Calculated properties

Task: estimate the DFT-HSE06 result for Y2ZnMnO6 (yttrium zinc manganese oxide) (C2/m) (↑↓↑↓ spin stacking of (001) planes).
Answer: maximum atom-resolved spin moment 2.927 μB

Task: estimate the DFT-r2SCAN result for Nb3Co4Ge4 (niobium cobalt germanide) (Immm).
Answer: volume 13.8 Å3/atom

Q: What does PET-OMat-S (machine-learned potential) give for Fe7Mn3PdNi3 (P4mm)?
A: The shear modulus (VRH average) is 98.70 GPa, the polycrystalline Young's modulus (Hill) is 243.5 GPa, the stiffness matrix element C11 is 333.6 GPa, the stiffness matrix element C12 is 22.86 GPa, the stiffness matrix element C13 is 107.5 GPa and the stiffness matrix element C33 is 228.2 GPa.

Q: What does GFN1-xTB (tight binding) give for the Pt-Zr compound Pt8Zr (I4/mmm)?
A: The volume is 18.0 Å3/atom.

Q: What does GFN1-xTB (tight binding) give for ruthenium oxide (C2/m) (+1% biaxial strain in (001), no Poisson relaxation)?
A: The strain energy is 2.495 meV atom⁻¹ and the mean in-plane stress (negative in compression) is 3.260 GPa.

Q: What does DFT-HSE06 give for the Ce-Pd-Al-In compound CePd2Al3In5 (Cm) (biaxially strained by +1.5% in the (100) plane)?
A: The net spin moment is 0.09 μB per atom.

Task: estimate the DFT-HSE06 result for CsKSe (P4/nmm) (on the lattice of CsTlSe).
Answer: strong-absorption edge at α = 10 × 10⁴ cm⁻¹ 3.960 eV, reflectivity at 589 nm 10.74 %, refractive index n (λ = 589 nm) 1.975, optical extinction coefficient at a wavelength of 589 nm 0.000, refractive index n (λ = 193 nm) 1.373 and optical extinction coefficient at a wavelength of 193 nm 1.225

Q: What does PBEsol+DMFT give for La3Fe2N6 (lanthanum iron nitride) (I4/mmm) (cell parameters taken from La3V2N6)?
A: The maximum long-time d-shell magnetic moment in the paramagnetic phase is 2.738 μB and the instantaneous d-shell moment (maximum over sites) is 3.055 μB.

Task: estimate the PET-OMat-S (machine-learned potential) result for Ru2Co3Si10 (ruthenium cobalt silicide) (R-3m) (under 10 GPa).
Answer: volume 13.1 Å3/atom

Task: estimate the PBEsol+DMFT result for Co11Si5 (cobalt silicide) (Pm-3m).
Answer: maximum long-time d-shell magnetic moment in the paramagnetic phase 1.566 μB and instantaneous d-shell moment (maximum over sites) 1.819 μB

Task: estimate the DFT-HSE06 result for Ag6AsPO8 (R3) (remark: doubtful).
Answer: calculated band gap 1.51 eV

Q: What does optB88-vdW give for the Nb-Al compound NbAl8 (I4/mmm)?
A: The N(E) within ~0.2 eV of E_F is 0.576 states/eV per atom.

Task: estimate the r2SCAN+SOC result for the W-Au compound W3Au (Pm-3n) (uniaxial [111] strain of -0.8%).
Answer: volume 16.0 Å3/atom

Task: estimate the PET-OMAD-S (machine-learned potential) result for Ta3NbSi2 (tantalum niobium silicide) (Cmcm).
Answer: volume 15.9 Å3/atom

Task: estimate the rVV10 result for C6F15P (R-3) (under 3 GPa).
Answer: calculated lowest direct bandgap 4.546 eV

Q: What does DFT-r2SCAN give for In2Cu2BiSb (indium copper bismuth antimonide) (P-4m2) (under 2 GPa)?
A: The volume is 22.3 Å3/atom.

Task: estimate the RPA@PBEsol result for FePdNi2N (P4/mmm) (remark: doubtful: it includes the strain energy of another functional's geometry).
Answer: ΔE_f -0.07 eV/atom

Task: estimate the MACE-MPA-0 (machine-learned potential) result for Nb4Al2BC (P312).
Answer: ΔE_f -0.52 eV/atom

Task: estimate the DFT-HSE06 result for the Al-Mo compound AlMo5 (Cmmm) (biaxially strained by -1.5% in the (010) plane).
Answer: calculated band gap 0.00 eV

In the lab, ZnSe (sphalerite, F-43m) shows a band gap of 2.58 eV (at Γ).
Q: What does DFT-PBEsol give for zinc monoselenide (R3m)?
A: The calculated band gap is 1.26 eV.

Task: estimate the DFT (LDA) result for Hf4O4TeS3 (I4mm) (remark: doubtful: it includes the strain energy of another functional's geometry).
Answer: ΔE_f -2.71 eV/atom

Task: estimate the HSE06+BSE result for H5NCl2 (Imm2).
Answer: binding energy of the lowest zero-momentum exciton 1.192 eV, optical gap (lowest bright exciton) 5.679 eV and refractive index n at 589 nm with electron-hole interaction 1.685

Task: estimate the Stillinger-Weber (force field) result for Hg2Cd2SeTe3 (P3m1).
Answer: stiffness matrix element C44 16.46 GPa, Poisson's ratio (Voigt–Reuss–Hill average) 0.320, longitudinal wave velocity of the polycrystalline aggregate 3.140 km s⁻¹, polycrystalline shear wave velocity 1.616 km s⁻¹ and elastic Debye temperature θ_D 169.1 K

Q: What does DFT-PBEsol give for Zn4SSeTe2 (C2/m)?
A: The N(E) within ~0.2 eV of E_F is 0.274 states/eV per atom.

Q: What does DFT-HSE06 give for MgLa3O (magnesium lanthanum oxide) (Pmmm)?
A: The calculated band gap is 0.00 eV.

Task: estimate the mTASK result for Sn5S4Se6 (C2/m).
Answer: calculated lowest direct bandgap 1.763 eV

Q: What does MACE-MPA-0 (machine-learned potential) give for the Sc-Ir-Ru compound ScIrRu2 (P4/mmm)?
A: The stiffness matrix element C44 is 115.3 GPa, the Poisson's ratio (Voigt–Reuss–Hill average) is 0.338, the longitudinal wave velocity of the polycrystalline aggregate is 5.064 km s⁻¹, the polycrystalline shear wave velocity is 2.507 km s⁻¹ and the elastic Debye temperature θ_D is 338.1 K.

Q: What does DFT-r2SCAN give for Ag2TaNbO6 (silver tantalum niobium oxide) (R3)?
A: The volume is 12.2 Å3/atom.

Q: What does DFT-r2SCAN give for the Np-Sn compound NpSn3 (P4/mmm) (biaxially strained by +1% in the (100) plane)?
A: The net spin moment is 0.00 μB per atom.

Q: What does BEEF-vdW give for spinel Ti2MgO4?
A: The calculated band gap is 0.00 eV.

Task: estimate the PBEsol+SOC result for the Fe-Ir-Co compound FeIr2Co (Pmmn) (biaxially strained by +2% in the (001) plane).
Answer: net spin moment 0.64 μB per atom

Q: What does MACE-MPA-0 (machine-learned potential) give for the Ni-Ti-Cu-Al compound Ni2Ti3Cu3Al2 (Pm)?
A: The shear modulus (VRH average) is 55.52 GPa, the polycrystalline Young's modulus (Hill) is 145.8 GPa, the Poisson's ratio (Voigt–Reuss–Hill average) is 0.313, the longitudinal wave velocity of the polycrystalline aggregate is 5.794 km s⁻¹, the polycrystalline shear wave velocity is 3.023 km s⁻¹ and the elastic Debye temperature θ_D is 419.6 K.